First-principles data

We ran r2SCAN+rVV10//rev-vdW-DF2 on the reaction Mo((CH3)3CN)2Cl2* → Mo((CH3)3CN)Cl2* + (CH3)3CN* on Mo(110) precovered with 6.8 Cl per nm² (1.75 nm² cell) (remark: the same calculation in rev-vdW-DF2 missed its lab check on clean surfaces' barriers) and found that its energy of the activated complex relative to the reactant in the gas phase is -1.63 eV and its E_TS(covered) − E_TS(clean), both relative to the gas phase is 4.03 eV.

We ran r2SCAN+rVV10//rev-vdW-DF2 on the reaction Ru(Me-amd)2(CO)2* → Ru(Me-amd)2(CO)* + CO* on Ru(10-15) precovered with 5.9 CH3 per nm² (1.69 nm² cell, Me-amd: N,N'-dimethylacetamidinate) (remark: the same calculation in rev-vdW-DF2 missed its lab check on clean surfaces' barriers; the saddle has no imaginary mode on a rigid slab; the layer rearranges into a higher form than its reference, and a lower one may exist; the search may have missed a lower arrangement of the layer) and found that its energy of the activated complex relative to the reactant in the gas phase is -2.12 eV and its E_TS(covered) − E_TS(clean), both relative to the gas phase is 3.78 eV.